First-principles data

r2SCAN+rVV10 predicts that 4H-SiC(0001):H (1 ML H on the top Si layer) after substitution of 3.1 H nm⁻² by Br (0.98 nm² surface cell) (remark: on the hexagonally stacked one of this polytype's two terraces) has a q_Si from Bader analysis before modification, averaged over surface Si that will bond to 1 added Br of 2.87 e, an average Bader charge on surface Si atoms with 1 added Br, after surface modification of 2.86 e, a mean Si–C back-bond length before modification, for back bonds that stay intact, surface Si bonded to 1 of the added Br of 1.879 Å and an average length of the unbroken Si–C back bonds after surface modification, for surface Si atoms with 1 added Br attached of 1.870 Å.